Simulation summary

Calculations on the etch step (*NH)2(*O)SiF + HF(g) → (*NH)2SiF2 + *OH (HF breaking the Si-O back bond, with a neighbouring group of the surface as the proton's relay) on Si2N2O (amorphous, surface groups per nm²: 1.7 NH2, 3.4 OH, 3.4 NH) (Si site with initial bond lengths Si–F 1.59 Å, Si–O 1.64 Å, Si–N 1.69 and 1.71 Å, 1.64 Å bond cleaved, 1.18 nm² cell) with r2SCAN+rVV10 (remark: its edge-sharing tetrahedra may be unusually reactive; one patch of a glass that a learned potential made; one site of one small amorphous model; the surface is metastable, as it has a lower form) yield a change in zero-point energy from the separated reactants to the product of 0.08 eV. With PBEsol, we obtain for the band of the Si-O stretch of OH bonded to Si (mixed with the bend of OH bonded to Si; motion of the slab's own bonds; the lower in wavenumber of 2 such; one mode per cell) at the reacting site after the step O-SiMe3* + SiH2Cl2 → O-SiH2Cl* + SiMe3Cl (earlier: SiMe3(NMe2) binds at O-H and loses NMe2 as HNMe2) on α-cristobalite SiO2(101) surface with 4.9 single silanol groups per nm² (in-plane cell area of 1.6 nm²) (remark: not checked against measurements; the product may have lower forms) an IR intensity per cell with the field normal to the surface of 50 km/mol. Calculations on the fluorine-boron pair (F_i–B_Si) in zinc-blende Si0.5Ge0.5 (an ordered alloy, charge -1, spin 1/2, about C3v symmetry, nucleus: Si with 4 Ge at 2.40 to 2.41 Å, 5.97 Å from the atom with the most spin, mean of 6 alike) with HSE06 (remark: this charge is never the stable one; probably depends on the cell's size; the isotropic part lacks core polarization) yield a ²⁹Si a_iso of -11.1 MHz and an anisotropic ²⁹Si hyperfine constant b (A∥ = a + 2b) of -0.51 MHz. With HISS, we obtain for interstitial oxygen near the interface between amorphous La2O3 and the underlying amorphous SiO2 (depth 2.7 Å in a-La2O3 from interface 1, q = 0: 2 La and 1 O neighbours, q = -2: 3 La and 1 Si neighbours) (remark: one site in one model; a metastable level in HSE06; the same calculation in HSE06 missed its lab check) a (0/-1) charge transition level above the a-La2O3 VBM of 2.30 eV. With HSE06//r2SCAN+rVV10, we obtain for an isolated zirconium adatom supported on monolayer hexagonal BN (remark: the same calculation in r2SCAN+rVV10 missed its lab check on barriers) a ΔE_hop, easy direction of 0.225 eV. Calculations on a Ga atom (bonded to 4 O; 3.70 Å from the defect) at an O vacancy (charge +2; the missing O was bonded to 2 Ga and 2 Zn; nearest metals Ga at 2.1 Å, Ga at 2.3 Å, Zn at 2.4 Å, Zn at 2.7 Å and Ga at 3.6 Å) in amorphous Ga-Zn oxide (Ga:Zn = 2:1) with LAK on r2SCAN geometries (remark: such values missed their lab check; a learned potential made the glass) yield a quadrupole interaction constant C_Q of the ⁷¹Ga nucleus of -14.6 MHz. With r2SCAN with HSE06 band edges, we obtain for yttrium-site lead in rhombohedral yttrium oxyfluoride (using elemental reference phases for the atomic chemical potentials) (remark: not checked against measurements) a formation energy with the Fermi level at midgap of 7.25 eV and a preferred defect charge q with the electron chemical potential at mid-gap of -1 e. With RPBE, we obtain for lattice diffusion of P in Rh (remark: the same calculation in r2SCAN missed its lab check) a diffusion activation energy Q, including any defect formation of 1.90 eV. With r2SCAN on HSE06 geometries, we obtain for the fluorine-sulfur pair (F_i–S_O) in monoclinic hafnium oxide (charge 0, spin 1/2, on the O site with 3 Hf at a mean 2.08 Å, about C1 symmetry, nucleus: S with 3 O at 2.24 to 2.53 Å, 4 Hf at 2.45 to 2.64 Å and 1 F at 2.54 Å, part of the defect and with the most spin) (remark: this charge is never the stable one; the isotropic part lacks core polarization) an isotropic component of the sulfur-33 hyperfine interaction of 48.6 MHz and an anisotropic ³³S hyperfine parameter b (A∥ = a + 2b) of 56.3 MHz. With RPBE//rev-vdW-DF2, we obtain for the reaction AlH(CH3)2* → Al(CH3)2* + H* on Al/Ni-terminated NiAl(110) precovered with 22.4 Ni per nm² (0.94 nm² cell) an apparent activation barrier, referenced to the gas-phase reactant of -1.80 eV and a change in transition-state energy from the clean surface, with both energies relative to the gas of -0.79 eV. Calculations on iridium oxide (space group P4_2/mnm) (rutile structure, shear on the (001) plane in the [010] direction, remaining stresses relaxed to zero) with r²SCAN (remark: not checked against measurements; run without spin, though a magnetic state lies lower at the highest stress) yield an engineering shear strain γm corresponding to the stress maximum of 35 %. With rev-vdW-DF2, we obtain for Al(acac)(CH3)* on Al-terminated Ni2Al3(10-11) (acac: acetylacetonate) (remark: this method missed its lab check) a formation energy (reference phases: Al(s), CH4(g), H2O(g), H2(g)) of 1.81 eV. With HSE06 on r2SCAN+rVV10 geometries, we obtain for zb-GaN:Ca,Nb with Ca on 8.33% and Nb on 4.17% of cation sites (fully relaxed Ga42Ca4Nb2N48 supercell, one special quasi-random structure) (remark: this method missed its lab check) a calculated band-gap energy (counting any defect levels) of 2.30 eV. Calculations on one impact of a neutral 35 eV Ar atom on bare a-Al2O3 surface (incidence ⊥ surface, O 0.79 Å off the incident axis at depth 0.6 Å, Al 0.88 Å off it at depth 1.2 Å, slab T = 0 K, depth from the top host atom (+ below, − above)) with r2SCAN molecular dynamics (remark: one trajectory, not a mean; a learned potential made the glass) yield a ΔE_pot(t = 232.9 fs) of 12.53 eV. With collision-limit rate theory on PW6B95-D3(BJ)//ωB97X-D3(BJ), we obtain for the bimolecular oxidative-addition reaction between RhCl(CO)2(g) and SiHCl3(g) producing RhH(SiCl3)Cl(CO)2(g) (remark: the same calculation in ωB97M-V missed its lab check on rates; no saddle was found, and the real rate may be far lower; may be far slower at low pressure) an upper bound on log10(k∞/cm³ molecule⁻¹ s⁻¹) at 100 °C of -9.6, an upper bound on log10(k∞/cm³ molecule⁻¹ s⁻¹) at 200 °C of -9.6, an upper bound on log10(k∞/cm³ molecule⁻¹ s⁻¹) at 300 °C of -9.5 and an upper bound on log10(k∞/cm³ molecule⁻¹ s⁻¹) at 400 °C of -9.6. With r2SCAN+rVV10//rev-vdW-DF2, we obtain for the elementary step RuO4* → RuO3* + O* on CO-covered Ru(10-15) with 8.9 preadsorbed CO per nm² (in-plane cell area 1.35 nm²) (remark: the same calculation in rev-vdW-DF2 missed its lab check on clean surfaces' barriers; the barrier may be too high, as the path starts above the reactants' lowest state; the layer rearranges into a higher form than its reference, and a lower one may exist; the search may have missed a lower arrangement of the layer; the saddle is mainly another motion than the bond's breaking) an apparent activation barrier, referenced to the gas-phase reactant of -4.94 eV and a change in transition-state energy from the clean surface, with both energies relative to the gas of 2.31 eV.